Calculated properties

r²SCAN+rVV10 predicts that (Y, W) co-doped monoclinic ZrO2 (P21/c) with 6.25% Y and 3.12% W on the cation sites (σ = 0, single SQS configuration, Zr29Y2WO64) has a monoclinic angle β of 99.0 ° and a volume per cation of 35.19 Å3.
r²SCAN+rVV10 predicts that HfO2:Ce (12.5 cat%) in the monoclinic P21/c phase (on a (001) polar-phase template at -2% epitaxial strain, in its own energetically favored orientation, one Hf28Ce4O64 quasirandom configuration) (remark: the monoclinic phase is strongly distorted) has a monoclinic angle β of 98.6 °, a volume per cation of 34.54 Å3 and an average in-plane stress (positive = tensile, negative = compressive) of -7.5 GPa.
r²SCAN+rVV10 gives P21/c monoclinic ZrO2 with cation-site V (3.12%) and anion-site N (1.56%) (σ = 0, single SQS configuration, Zr31VO63N) a monoclinic angle β of 99.2 ° and a volume per cation of 34.91 Å3.
r²SCAN+rVV10 gives (Al, P) co-doped monoclinic HfO2 (P21/c) with 3.12% Al and 3.12% P on the cation sites (σ = 0, single SQS configuration, Hf30AlPO64) a monoclinic angle β of 98.7 ° and a volume per cation of 34.23 Å3.
r²SCAN+rVV10 predicts that monoclinic (P21/c) Hf0.75Zr0.25O2 with Si on 3.12% of the cation sites (stress-free, one quasi-random Hf23Zr8SiO64 cell) has a monoclinic angle β of 99.2 ° and a volume per cation of 34.39 Å3.